Simulation summary

Ge(001)-2×1:H (otherwise fully H-covered) at −3.0% in-plane strain, reaction Cl* + H* → HCl(g) (recombinative desorption) at neighbouring atoms of two dimers in one row (Ge-Cl and Ge-H), in-plane supercell area 2.41 nm² / rev-vdW-DF2//r2SCAN+rVV10 (remark: not checked against measurements) / reaction energy ΔEr to the isolated products 1.90 eV / reaction energy with products still adsorbed 1.60 eV / energy cost of desorbing the gaseous product from the surface 0.29 eV
monoclinic (P21/c) Hf0.5Zr0.5O2 with Y on 6.25% of the cation sites and compensating vacancies on 1.56% of the O sites, clamped to the polar phase's (001) plane at +3% biaxial strain, in its own lowest orientation, one quasi-random Hf15Zr15Y2O63 cell / PBEsol (remark: not checked against measurements) / average clamped static dielectric constant 19.5 / static permittivity normal to the film at fixed strain, with its long axis in the film's plane and its twofold axis in the film's plane 21.2 / ε∞ (mean) 5.01 / minimum principal value of the static relative permittivity tensor at fixed strain 17.0 / intermediate principal value of the clamped static dielectric tensor 20.2 / largest principal static dielectric constant at fixed strain 21.2
1T-hafnium disulfide, Hf-site Al (AlHf), under the most favourable growth conditions for the dopant, Δμ_Al = -2.92 eV and Δμ_Hf = -5.1 eV relative to the elemental phases / r2SCAN+rVV10 with HSE06 band edges (remark: not checked against measurements) / defect formation energy ΔHD,q (q = +1, EF = EV) 1.47 eV / defect formation energy ΔHD,q (q = -1, EF = EV) 1.63 eV / formation energy with the Fermi level at midgap 0.70 eV
TiAl (titanium aluminide) (P4/mmm), randomly placed Al vacancies, 5.9 defects per 100 lattice sites, i.e. 12% of the Al sublattice / PBEsol / N(EF) 0.98 states/(eV atom)
a 6-atom Mo cluster on bare TiN(100), unreacted with the surface / PBEsol (remark: the same calculation in r2SCAN+rVV10 missed its lab check) / energy of the heaped or upright form less the flat-lying form 0.45 eV
amorphous InGaZnO₄ cooled from the melt at 270 K/ps, O atom (bonded to 1 In, 1 Ga and 2 Zn; 2.82 Å from the defect) at an O vacancy holding two H (charge +2; as one H on metal and a hydroxyl; the missing O was bonded to 2 In and 2 Zn; nearest metals Zn at 1.7 Å, Zn at 1.9 Å, In at 2.9 Å, In at 3.4 Å and Ga at 3.5 Å) / LAK on r2SCAN geometries (remark: such values missed their lab check; a learned potential made the glass; includes a lasting rearrangement of the glass) / ¹⁷O C_Q 1.16 MHz
reaction Ru(C6H6)(chd)* → Ru(cyclo[CCHCHCHCHCH])(chd)* + H* on Ru(0001) precovered with 7.5 NH per nm², 1.59 nm² cell, chd: 1,3-cyclohexadiene / harmonic transition-state theory on RPBE//rev-vdW-DF2 (remark: may be too fast, as any rise to the separated fragments isn't counted) / log10 of the reactive sticking probability at 300 °C, assuming no blocking by the layer -20.3
SiH₃SiH₂SiH₂ on the Si-terminated C49-TiSi₂(021) surface (a < c < b) / rev-vdW-DF2 / Bader net charge Q_ads -0.22 e / adsorption-induced work function change at a coverage of one adsorbate per 1.36 nm² -0.34 eV / ω_max of the adsorbate (harmonic) 2144 1/cm
elementary step CH₂CO* + * → CH₂C* + O* on Cu(111) / r2SCAN+rVV10//rev-vdW-DF2 (remark: the same calculation in rev-vdW-DF2 missed its lab check) / Ea from the adsorbed reactant 1.13 eV / apparent activation energy relative to the gas-phase reactant 0.58 eV
c-silicon, B substitutional next to a native Si interstitial (B_Si–Siᵢ), charge 0, spin 1/2, about Cs symmetry, nucleus: Si with 4 Si at 2.33 to 2.36 Å, 3.25 Å from the atom with the most spin / PBEsol on HSE06 geometries (remark: this charge is never the stable one; the isotropic part lacks core polarization) / ²⁹Si a_iso -60.1 MHz / anisotropic ²⁹Si hyperfine constant b (A∥ = a + 2b) -13.5 MHz
amorphous In-Ga-Zn-O (In:Ga:Zn = 3:1:2), 12 Ga atoms, defect-free quenched configuration #4 / r2SCAN (remark: not checked against measurements; a learned potential made the glass) / SD over atoms of the Ga 1s chemical shift (initial state) 0.26 eV / lowest Ga 1s binding energy relative to the mean over Ga atoms (initial state) -0.38 eV / maximum initial-state Ga 1s binding-energy shift relative to the mean over these atoms 0.39 eV
gaseous CoHCl2, name: dichlorohydridocobalt / B2GP-PLYP-D3(BJ)//ωB97X-D3(BJ) (remark: not checked against measurements; spin-contaminated) / ionisation energy (vertical) 10.26 eV / IP_ad (cation rearranges during geometry optimization) 7.89 eV / VEA 2.77 eV / adiabatic electron affinity 3.53 eV
wurtzite AlN alloyed with Sr and Ge at 12.5% and 12.5% of the cation sites, respectively, zero stress, single Al₃₆Sr₆Ge₆N₄₈ SQS, monodomain state / PBEsol (remark: not checked against measurements) / C11 283 GPa / C12 122 GPa / C13 97 GPa / C33 289 GPa / C44 81 GPa
amorphous Al2O3 with 7.2 OH per nm², reaction [C2H3O2]* + Ru(EtCp)2 → EtCp* + [C2H3O2]Ru(EtCp)* (Ru(EtCp)2 = bis(ethylcyclopentadienyl)ruthenium) at a full inhibitor layer of acetic acid (bound by AcOH + OH* → C2H3O2* + H2O; 5.4 per nm²), less one molecule per cell,, 1.11 nm² cell, gas at 10 Pa / transition-state theory on optB88-vdW//r2SCAN+rVV10 (remark: not checked against measurements; from a constrained structure, not a true saddle; one patch of a glass that a learned potential made; the reference layer relaxed to a lower form; the slab has a lower form; with estimated vibrations) / lg(k/s⁻¹) for the reaction starting from the adsorbed state, 250 °C -28.6
YSi (Cmcm), 0.2 at.% excess Y / r2SCAN + dilute-defect thermodynamics (remark: this method missed its lab check on diffusion in compounds; a lower path may exist) / sum of effective vacancy formation and migration energies for Si vacancy diffusion along b at 300 °C 4.63 eV / sum of effective vacancy formation and migration energies for Y vacancy diffusion along b at 300 °C 6.45 eV / Arrhenius activation energy of Db for the Si antisite-vacancy pair at 300 °C, including defect formation and migration 11.46 eV / Arrhenius activation energy of Db for the Y antisite-vacancy pair at 300 °C, including defect formation and migration 4.12 eV / effective diffusion activation energy parallel to b at 300 °C, divacancy mechanism, including formation and migration terms 5.47 eV / sum of effective formation and migration energies for Si interstitial diffusion along b at 300 °C 6.16 eV
AlIr (Pm3̄m), S interstitial (Sᵢ), lowest-energy site, S coordinated by 2 Al and 3 Ir, S from H₂S with H₂ as by-product / r2SCAN (remark: not checked against measurements; the real crystal is probably full of vacancies, unlike this ideal one; the small cell strains the interstitial, raising its energy) / E_sol (no ZPE) 7.11 eV / E_sol (with ZPE) 7.05 eV
α-cristobalite SiO2(101) with 4.9 single silanols per nm², C atom (in C8H14HfNO; bonded to 3 H and O) of the adsorbed product of the step O-Hf(C5H5)(NMe2)2* + MeOH → O-Hf(C5H5)(NMe2)(OMe)* + HNMe2 (earlier: HfCp(NMe2)3 binds at O-H and loses NMe2 as HNMe2), coverage 0.61 per nm² / PBEsol ΔSCF on r2SCAN+rVV10 geometries (remark: not checked against measurements; the product may have lower forms) / C 1s binding energy shift relative to C bonded to 3 H and O in gas-phase methanol -0.58 eV
pristine Ir(111), N atom (bonded to 2 C and Hf, and to Ir of the surface; one of 3 alike) of intact adsorbed HfCp(NMe2)3, adsorbed at a surface density of 0.98 × 10¹⁴ per cm² / r2SCAN+rVV10 / d_N-C 1.47 angstrom / d_N-Hf 2.16 angstrom / adsorbate–surface N–Ir bond length 2.19 angstrom / height h above the top non-H atom of the adsorbate-free slab 2.4 angstrom
alpha-quartz germanium dioxide, Ge-site B (BGe), charge +1, spin 1, about C1 symmetry, nucleus: O with 2 Ge at 1.73 to 1.75 Å, 4.74 Å from the atom with the most spin / r2SCAN on HSE06 geometries (remark: a lower, rearranged state exists) / electric quadrupole interaction constant eQV_zz/h of O-17 -7.68 MHz / Voronoi spin population of the atom 0.046 electrons
Co_3 on graphene, most favorable adsorption geometry found, cluster unreacted with the surface / PBEsol (remark: the same calculation in r2SCAN+rVV10 missed its lab check) / −E_form per atom of the adsorbed cluster, relative to isolated adatoms (positive = stable) 1.14 eV / ΔE for detaching one adatom to infinite separation on the surface 2.13 eV / E_form per atom (vs. bulk metal) 2.91 eV / Eb = (E_slab + n E_atom − E_cluster/slab)/n 2.91 eV
CH₃C(CH)C(CH₂)CH₂ adsorbate on RuAl(100), Al-terminated / optB88-vdW//rev-vdW-DF2 (remark: the same calculation in rev-vdW-DF2 missed its lab check) / formation energy referenced to gas-phase CH₄ and H₂ 4.87 eV
N dangling bond (backed by three Ga) with added H near the interface of Al2SiO5 on GaN(0001), 1.2 Å from the Al₂SiO₅/N-face GaN(0001̄) interface (interface 2), on the GaN side / HSE06 (remark: one site in one model; a lower structure may be missing; not checked against measurements) / binding energy (positive if bound) relative to interstitial H 5.1 Å into the GaN (Fermi level at the VBM of GaN) 1.96 eV / binding energy (positive if bound) relative to interstitial H 5.1 Å into the GaN (Fermi level at mid-gap of GaN) 3.33 eV / binding energy (positive if bound) relative to interstitial H 5.1 Å into the GaN (Fermi level at the CBM of GaN) 2.45 eV
Lu2Au (Pnma), r2SCAN structure, axes b < a < c / HSE06 + Boltzmann transport with a constant mean free path (remark: not checked against measurements) / orbital contribution to the transverse MR ratio (3-axis avg., B·λ = 100 T·nm) 3.3 % / orbital contribution to the transverse MR ratio (3-axis avg., B·λ = 1000 T·nm) 79 % / longitudinal Lorentz-force magnetoresistance Δρ/ρ0 (three-axis mean, B × mean free path = 100 T nm) 1.7 % / longitudinal Lorentz-force magnetoresistance Δρ/ρ0 (three-axis mean, B × mean free path = 1000 T nm) 29 %
Al₂O₃ on GaSb(001) (Ga-term.), Sb atom (bonded to 4 Ga at 2.63 to 2.67 Å; 8.1 Å into the GaSb from the interface) in a stack / r2SCAN ΔSCF on HSE06 geometries (remark: atoms' shifts narrowly missed their lab check; one small model of the interface) / antimony 3d binding energy minus its average over the interior of the GaSb 0.01 eV